| Formula | Symmetry | System | Method | Result |
|---|---|---|---|---|
| AcMnGe | I41md | - | r2SCAN | formation energy -0.60 eV per atom |
| TaCBr | P3m1, trigonal | - | HSE06 | computed least direct gap 2.37 eV |
| mercury vanadium chloride HgVCl4 | Imma, orthorhombic | - | PBE+U | largest atomic moment 2.45 μB; magnetisation 0.00 T; lead of parallel spins over the best other order -13 meV per magnetic atom |
| magnesium vanadium oxide MgVO3 | R3c, rhombohedral | double counting: following, kelvin: 600 | PBEsol+DMFT at 600 K | magnetic ions' share of the states at the poorer edge of the gap by DMFT, taken as 0 if there is no gap or a wide band sets it 0.0 % |
| lithium manganese oxide LiMnO2 | P2_1/c, monoclinic | - | r2SCAN | spin polarisation of a current along its best direction 0.0 %; largest altermagnetic splitting 0.00 eV; mean altermagnetic splitting 0.000 eV; lead of the best altermagnetic order over the best other -0.7 meV per magnetic atom |
| Rb4Ti3Si4O16 | R3m, rhombohedral | - | r2SCAN | computed least direct gap 3.84 eV |
| CaYV2O6 | P1 | - | r2SCAN+U | largest atomic moment 1.36 μB; magnetisation 0.00 T; lead of parallel spins over the best other order -1.8 meV per magnetic atom |
| marcasite-type NaO2 | - | - | r2SCAN | net magnetic moment 0.00 μB per atom |